| Formula | Space group | Case | Method | Density of states within about 0.2 eV of the Fermi level [states/eV per atom] | Energy relative to the unstrained cell [meV/atom] | Uniaxial stress, positive in tension [GPa] |
|---|---|---|---|---|---|---|
| Cu$_{3}$AuSn$_{6}$ | R$\bar{3}$m | under uniaxial strain of -2% in the [0001] direction | hybrid DFT (HSE06) | 0.347 | 2.076 | -1.606 |